Calculated properties

Within r²SCAN, O$_7$TaY$_3$ (#1) is found to have an electron effective mass m* of 6.80 mₑ.